Computed values

r2SCAN+rVV10 predicts that monoclinic (P21/c) Hf0.5Zr0.5O2 with Ca on 6.25% of the cation sites and Ta on 12.5% of the cation sites (stress-free, one quasi-random Hf13Zr13Ta4Ca2O64 cell) has a cell angle beta of 99.2 degrees and a V per cation of 34.54 Å³. r2SCAN+rVV10 gives calcium-doped monoclinic HfO2, S.G. P21/c, 3.12% cation-site doping, O-site vacancies 1.56% compensating and 3.12% uncompensated (0 GPa, Hf31CaO61 quasirandom supercell, single configuration) a cell angle beta of 99.1 degrees and a V per cation of 34.27 Å³. r2SCAN+rVV10 predicts that monoclinic (P21/c) HfO2 with Sc on 6.25% of the cation sites and V on 6.25% of the cation sites (stress-free, one quasi-random Hf28Sc2V2O64 cell) has a cell angle beta of 98.9 degrees and a V per cation of 34.00 Å³.